According to r2SCAN, cubic sodium bromate (space group P2₁3) has a cohesive energy of 2.80 eV per atom.
At the r2SCAN+rVV10 level, Laves phase RbBi₂ shows a cohesive energy of 2.35 eV per atom.
At the r2SCAN level, hexagonal Pt₂B (space group P6₃/mmc) shows a cohesive energy of 6.04 eV per atom.
At the r2SCAN level, RhGa3 (space group P42/mnm) shows a cohesive energy of 3.92 eV per atom.
At the r2SCAN+rVV10 level, monoclinic lithium triniobate (space group P2₁/c) shows a cohesive energy of 6.63 eV per atom.
At the r2SCAN level, tetragonal TiRh shows a cohesive energy of 5.84 eV per atom.
According to r2SCAN, monoclinic chlorate of potash (space group P2₁/m) has a cohesive energy of 2.91 eV per atom.
At the r2SCAN level, TiRh3 (space group Pm-3m) shows a cohesive energy of 5.92 eV per atom.
According to r2SCAN, monoclinic Ba₂V₄Te₃O₁₈ (space group C2/c) has a cohesive energy of 5.24 eV per atom.
At the r2SCAN level, Cr3B4 (space group Immm) shows a cohesive energy of 5.39 eV per atom.
At the r2SCAN level, triclinic potassium tetraborate (space group P-1) shows a cohesive energy of 6.10 eV per atom.
At the r2SCAN+rVV10 level, A15-type V₃Ge shows a cohesive energy of 5.12 eV per atom.